First-principles data

Hg substituting for Al in Mg6ZnAl (P-6m2) (1 in 6) was studied in r²SCAN, where its density of states within about 0.4 eV of the Fermi level equals 0.332 states/eV per atom. Within r2SCAN+SOC, the (100) surface of orthorhombic PtAu (Cmmm) (film thickness 6.9 Å) is found to have a work function of 4.85 eV. The Ge_N defect in monoclinic AgNCO (P2₁/m) (1 out of 8) was studied in r²SCAN (remark: doubtful: it includes the strain energy of another functional's geometry), where its substitution energy equals 2.34 eV. The (110) surface of tetragonal ordered Sr₁.₅Ca₀.₅Zn (P4/mmm) (film thickness 8.2 Å) was studied in vdW-DF3-opt1, where its work function equals 2.88 eV. RuNi2Ga3 (P4/mmm) was studied in HSE06, where its calculated band gap equals 0.00 eV. Within PBEsol, Bi substituting for Zn in Cu2ZnSiS4 (Pmn21) (1 in 4) is found to have a net spin moment of the cell of 1 μB and a largest spin moment on one atom of 0.247 μB. Within r²SCAN, the S_Ag[0] defect in trigonal Ag₂Ti₂HfS₆ (P3̄1m) (33-atom supercell) is found to have a mean outward shift of the defect site's first shell of neighbours of 0.122 Å and a largest shift of a host atom of 0.567 Å. The (11-20) surface of NaBeP (P-6m2) (9.1 Å film) was studied in SCAN, where its electron affinity equals 3.18 eV. Within WC, the (112̄0) surface of trigonal Cd₃STe₂ (P3m1) (film thickness 8.9 Å) (remark: doubtful: it includes the strain energy of another functional's geometry) is found to have a surface energy of 0.28 J/m². Within r²SCAN, orthorhombic Ba₅Au₂Ga (Fmmm) is found to have a density of states within about 0.4 eV of the Fermi level of 0.980 states/eV per atom. Within HSE06, the Se_Pb[0] defect (site 5 of 5) in monoclinic Mg₂Pb₅S₅Se₂ (Cm) (42-atom cell, μi = μi(pure element)) (remark: doubtful: it includes the strain energy of another functional's geometry) is found to have a formation energy of 2.25 eV. orthorhombic Zr₃B₄ (Immm) was studied in HSE06 (remark: doubtful: it includes the strain energy of another functional's geometry), where its formation energy equals -0.91 eV per atom. Within PBEsol, the Cu_Al[0] defect in hexagonal YCu₃Al₂ (P6/mmm) (36-atom supercell) is found to have a density of states within about 0.4 eV of the Fermi level of 0.473 states/eV per atom. Within MACE-MPA-0 (machine-learned potential), the (100) surface of monoclinic Au₅Ag₂ (C2/c) (film thickness 12.8 Å) is found to have a surface energy of 0.87 J/m². Within r2SCAN+SOC, the In_Al defect (site 2 of 7) in monoclinic WAl₄ (Cm) (1 out of 24) (remark: doubtful: it includes the strain energy of another functional's geometry) is found to have a substitution energy of 1.05 eV. The (112̄0) surface of rhombohedral InAu₂Sb (R3̄m) (film thickness 8.3 Å) was studied in HSE06, where its density of states within about 0.2 eV of the Fermi level equals 0.363 states/eV per atom.